DFT results

monoclinic Bi2Te3 (C2/m) was studied in r2SCAN+rVV10, where its average Bader charge of Bi equals 0.74 e and its average Bader charge of Te equals -0.49 e. Within r²SCAN, trigonal K2Li4UO6 (P-3m1) is found to have an average Bader charge of K of 0.83 e, an average Bader charge of Li of 0.90 e, an average Bader charge of U of 2.84 e and an average Bader charge of O of -1.35 e. orthorhombic SrCu2AlSi (Imm2) was studied in r²SCAN, where its average Bader charge of Sr equals 1.34 e, its average Bader charge of Cu equals -0.65 e, its average Bader charge of Al equals 1.33 e and its average Bader charge of Si equals -1.39 e. Within r2SCAN+rVV10, C10H8Cl2CuN2 (C2/c) is found to have an average Bader charge of N of -1.30 e, an average Bader charge of H of 0.10 e, an average Bader charge of Cu of 1.06 e, an average Bader charge of C of 0.20 e and an average Bader charge of Cl of -0.65 e.